Simulation summary

According to GGA-PBE, cubic Fe9Ti3Si4 [Pm-3m] has a theoretical Eg of 0.00 eV. At the r2SCAN+rVV10 level, ThOsBr [P4/nmm] shows a theoretical Eg of 0.00 eV. According to r2SCAN+rVV10, orthorhombic LuTeBr [Pmmn] has a theoretical Eg of 1.50 eV. According to r2SCAN+D3, trigonal Cd2SI2 [P3m1] has a theoretical Eg of 1.76 eV. At the HSE06 level, orthorhombic Hf2LaCsO6 [Cmmm] shows a theoretical Eg of 5.09 eV. According to HSE06, orthorhombic BiAgCs2 [Cmcm] has a theoretical Eg of 1.45 eV. According to an optimally tuned hybrid, monoclinic C2O2N2S2 [C2/c] has a theoretical Eg of 3.19 eV. According to r2SCAN+rVV10, tetragonal WAg2Se4 [I-42m] has a theoretical Eg of 1.16 eV.